Formula & Functional & Remark & Thermodynamic threshold energy at 0 K [eV] \\
\hline
gas-phase dissociative electron attachment e⁻ + IrMeF3 → IrF3 + CH3⁻ & B2GP-PLYP-D3(BJ)//ωB97X-D3(BJ) & not checked against measurements; a ground state's spin is unsure & 2.18 \\
dissociative (e, 2e) ionization of an isolated InH$_{3}$(NH$_{3}$) molecule into free NH$_{3}$ and the loosely bound complex InH$_{3}$⁺ & CCSD(T)//ωB97X-D3(BJ) & not checked against measurements & 10.34 \\